Computed values

| Crystal | Case | Functional | Remark | Electronic reaction energy [eV] | Reaction free energy with each gas at 1 bar (200 °C) [eV] | Reaction free energy with each gas at 1 bar (300 °C) [eV] | Reaction free energy with each gas at 1 bar (400 °C) [eV] |
|---|---|---|---|---|---|---|---|
| reaction 1/2 [RhCl3]2(g) + 3/4 Si2H6(g) → Rh(s) + 3/2 SiCl2(g) + 9/4 H2(g) | - | optB88-vdW//rev-vdW-DF2 | this method missed its lab check, putting depositions too far uphill | -1.97 | -3.57 | -3.87 | -4.16 |
| the reaction Ir(CH2CHCH2)3(g) + 21/2 H2(g) → Ir(s) + 9 CH4(g) | - | optB88-vdW//rev-vdW-DF2 | this method missed its lab check, putting depositions too far uphill | -10.69 | -8.23 | -8.03 | -7.80 |
| reaction Ru(dmbd)(CO)3(g) + 3 HCHO(g) → Ru(s) + CH3CCH(g) + 3 C2H4(g) + 3 CO2(g) | dmbd: 2,3-dimethylbutadiene | r2SCAN+rVV10//rev-vdW-DF2 | this method missed its lab check, putting depositions too far uphill | -0.35 | -2.33 | -2.74 | -3.13 |
| reaction TiCl4(g) + 5/2 SiH4(g) → TiSi2(s) + 1/2 SiCl2(g) + 7/2 H2(g) + 3 HCl(g) | - | RPBE//rev-vdW-DF2 | this method missed its lab check, putting depositions too far uphill | 3.06 | 1.00 | 0.61 | 0.20 |
| the reaction Sc(MeCp)3(g) + 3 Al(CH3CH(CH2)CH3)3(g) → Al3Sc(s) + 3 cyclo[C(CH2)CHCHCHCH](g) + 9 CH3C(CH2)CH3(g) + 6 H2(g) | - | optB88-vdW//rev-vdW-DF2 | this method missed its lab check, putting depositions too far uphill | 12.05 | 0.52 | -1.50 | -3.54 |
| Ni(CH$_{2}$CHCH$_{2}$)$_{2}$(g) + 2 SiH$_{2}$I$_{2}$(g) → NiSi$_{2}$(s) + 3 C$_{2}$H$_{2}$(g) + 4 H$_{2}$(g) + 2 I2(g) | - | rev-vdW-DF2 | this method missed its lab check, putting depositions too far uphill | 7.47 | 3.14 | 2.38 | 1.61 |
| reaction MoF5(g) + 5/2 H2(g) → Mo(s) + 5 HF(g) | - | optB88-vdW//rev-vdW-DF2 | this method missed its lab check, putting depositions too far uphill | 1.03 | 0.40 | 0.20 | 0.00 |
| the reaction 3 [Al(N(CH3)2)3]2(g) + 4 Ti(CH3)Cl3(g) → TiAl2(s) + 4 Al(N(CH3)2)2(CH3)(g) + 3 TiCl4(g) + 10 CH3NCH2(g) + 5 H2(g) | - | rev-vdW-DF2 | this method missed its lab check, putting depositions too far uphill | 18.56 | 5.04 | 2.62 | 0.20 |